First-principles data

[HISS] interstitial H near the interface of monoclinic ZrO2(001) on amorphous SiO2, 0.4 Å into the amorphous SiO2 from interface 1, bonded to 1 O at charge +1, bonded to 2 Zr at charge -1 (remark: one site in one model; a metastable level in HSE06; the H stays a proton, with its electrons on the stack's own atoms; the same calculation in HSE06 missed its lab check): E_t − E_V (+1/0, m-ZrO2) = 5.74 eV